Calculated properties

PBE run on cubic Laves phase MgCu2 finished: sound velocity, longitudinal = 5.00 km s⁻¹, transverse acoustic velocity = 2.58 km s⁻¹, Debye temperature = 351 K; vs lab value: Debye temperature = 336 K (C15, from elastic constants)
r2SCAN+rVV10 run on PbBi6Te10 [R-3m] finished: root-mean-square displacement of Pb along one axis at 0 K = 0.039 Å, root-mean-square displacement of Bi along one axis at 0 K = 0.038 Å, root-mean-square displacement of Te along one axis at 0 K = 0.041 Å
r2SCAN+SOC run on CoPd3 [P63/mmc] finished: MAE per unit volume = 1.88 MJ/m³, magnetic anisotropy ΔE = 0.67 meV per magnetic atom, magnetocrystalline anisotropy field μ₀H_A = 7.5 T, hardness parameter κ = 2.43, BH_max limit = 79 kJ/m³; vs lab value: Co0.25Pd0.75 (alloy, Fm-3m): magnetic anisotropy constant = 0.07 MJ/m³ (perpendicular film anisotropy Ku = MsHk/2, 50 nm sputtered film on MgO seed, nominal composition, approximate)
r²SCAN run on Ca2PtCu [P21/m] finished: Vzz(Pt) = 12.9 ×10²¹ V/m², platinum electric field gradient (EFG) asymmetry parameter = 0.30
r2SCAN+SOC run on ScCoNi [Imma] finished: MAE per unit volume = 0.20 MJ/m³, magnetic anisotropy ΔE = 0.050 meV per magnetic atom, magnetocrystalline anisotropy field μ₀H_A = 1.6 T, hardness parameter κ = 1.58
r²SCAN run on Nd2Cu(SO4)2(TeO3)2 [P-1], at 600 K finished: κ_lat = 1.4 W/m-K, kL (no isotope scattering) = 1.4 W/m-K, κ_lat (grain size 100 nm) = 1.3 W/m-K, thermal diffusivity of the lattice = 0.54 mm²/s, mode-heat-capacity-weighted average anharmonic linewidth as a percentage of frequency = 4.2
r2SCAN+SOC run on Ti3MnPd12 [P4/mmm] finished: MAE per unit volume = -0.12 MJ/m³, magnetic anisotropy ΔE = -0.18 meV per magnetic atom
r²SCAN run on AuCrSnSe3 [Cmcm] finished: Vzz(Au) = -35.8 ×10²¹ V/m², gold electric field gradient (EFG) asymmetry parameter = 0.07, size of the Au NMR quadrupolar coupling CQ = 473 MHz, highest nuclear quadrupole resonance frequency of gold = 237 MHz
r2SCAN+SOC run on La2MnCuAs2O2 [P-4m2] finished: orbital moment per Mn atom (M ∥ c) = 0.016 μ_B, orbital moment per As atom (M ∥ c) = 0.005 μ_B, mL(Mn) with spins along the a direction = 0.018 μ_B, mL(As) with spins along the a direction = 0.007 μ_B
r2SCAN+rVV10 run on (O2)RhF5 [C2/m] finished: spin polarization at EF = -98 %
HSE06+SOC run on KSnAs [P63mc], holes finished: 900 K Seebeck coefficient when doped to 1e+21 carriers per cubic centimeter = 60 μV/K
DD-RSH-CAM run on ZnSnSbAs [Cc], antimony-site vacancy (VSb) finished: (0/1-) level relative to the valence band maximum = 0.14 eV, (0/1-) level's depth below the conduction band minimum = 0.45 eV
r²SCAN run on YCrGeO5 [Pbam] finished: AFM ordering temperature (TN) = 34 K, magnon bandwidth = 27 meV, maximum magnon velocity v_max = 11 km s⁻¹
HSE06+SOC run on InAlTeO6 [P-31c], holes (remark: The holes are so heavy that they may hop rather than move in bands, which the calculation assumes) finished: 900 K Seebeck coefficient when doped to 1e+18 carriers per cubic centimeter = 925 μV/K, 900 K Seebeck coefficient when doped to 1e+19 carriers per cubic centimeter = 727 μV/K, 900 K Seebeck coefficient when doped to 1e+20 carriers per cubic centimeter = 528 μV/K, 900 K Seebeck coefficient when doped to 1e+21 carriers per cubic centimeter = 330 μV/K
r²SCAN run on Ca2IrAg [P4/mmm] finished: Vzz(Ir) = 13.5 ×10²¹ V/m², iridium electric field gradient (EFG) asymmetry parameter = 0.00
r2SCAN+SOC run on Fe8Co2Zn [C2/m] finished: MAE per unit volume = 0.10 MJ/m³, magnetic anisotropy ΔE = 0.0084 meV per magnetic atom, magnetocrystalline anisotropy field μ₀H_A = 0.12 T, hardness parameter κ = 0.16, BH_max limit = 198 kJ/m³
r2SCAN+SOC run on V6Cr5Fe [Immm] finished: MAE per unit volume = 0.031 MJ/m³, magnetic anisotropy ΔE = 0.0024 meV per magnetic atom, magnetocrystalline anisotropy field μ₀H_A = 0.37 T, hardness parameter κ = 0.94, BH_max limit = 9 kJ/m³
HSE06+SOC run on B1 LaN finished: intrinsic σ/τ at 300 K = 1.2e-05 ×10¹⁸ per Ω m s
HSE06+SOC run on Ba2ZrTiS6 [R-3m], conduction electrons finished: peak τ-scaled power factor σS²/τ at 300 K = 4.9 ×10¹⁰ W/(m K² s)
r2SCAN+SOC run on ordered Ga1.5Al0.5O3 [R-3], holes finished: peak τ-scaled power factor σS²/τ at 600 K = 43 ×10¹⁰ W/(m K² s), peak τ-scaled power factor σS²/τ at 900 K = 48 ×10¹⁰ W/(m K² s)
r²SCAN run on Ti2Ni2IrPtGa2 [Pm] finished: mean Bader atomic volume of titanium = 9.2 Å^3, mean Bader atomic volume of nickel = 12.7 Å^3, mean Bader atomic volume of iridium = 20.4 Å^3, mean Bader atomic volume of platinum = 20.3 Å^3, mean Bader atomic volume of gallium = 12.4 Å^3
r2SCAN+SOC run on LaCo2SiP [I4mm] finished: orbital moment per Si atom (M ∥ c) = -0.004 μ_B, mL(La) with spins along the a direction = -0.007 μ_B, mL(Co) with spins along the a direction = 0.028 μ_B
r²SCAN run on CaMg2Pd2Ge2 [R-3m] finished: visible light transmission (VLT) through a 10 nm film = 53 %
r²SCAN run on Co4PdPt4 [I4/mmm] finished: Vzz(Pt) = -6.07 ×10²¹ V/m², platinum electric field gradient (EFG) asymmetry parameter = 0.44
r2SCAN+U shifted to the HSE06 gap run on MnV2O4 [I41/a] finished: zero-frequency electronic refractive index = 2.15, ion-clamped dielectric constant = 4.61, refractive index at a wavelength of 589 nm = 2.26, double refraction at long wavelengths = 0.082, 589 nm birefringence = 0.114, Abbe's number = 8.9
r²SCAN run on HfRuRhSn [I-4m2] finished: mean Bader atomic volume of hafnium = 12.6 Å^3, mean Bader atomic volume of ruthenium = 18.8 Å^3, mean Bader atomic volume of rhodium = 18.4 Å^3, mean Bader atomic volume of tin = 16.6 Å^3
r2SCAN+rVV10 run on Ba6Au2AsI3 [C2/m], 197Au Mössbauer spectrum finished: quadrupole splitting ΔEQ of Au = 3.01 mm/s, Vzz(Au) = 28.2 ×10²¹ V/m², gold electric field gradient (EFG) asymmetry parameter = 0.18
r²SCAN run on Ba5Ge2Bi [I4/mcm] finished: magnetization M = 0.00 μ_B/atom
r²SCAN run on ZnGeAsP [Cc] finished: effective mass of the hole polaron = 0.30 m0
r2SCAN+rVV10 run on trigonal NiTe2 (0001)/cubic Si (111) junction finished: interface dipole barrier = 0.49 eV
r2SCAN+rVV10 with HSE06 band edges run on 1L-BiOBr/Ga (010) interface (remark: this method failed a lab check: a barrier's change between two contacts, against spectra) finished: electron injection barrier = -0.333 eV
r2SCAN with HSE06 band edges run on HgCd2O3 [R-3m], interstitial Hg, in equilibrium with the phases into which the crystal would decompose (remark: further charges may be stable) finished: E_form at the VBM (q = +2) = 0.61 eV, E_form at the VBM (q = +1) = 1.85 eV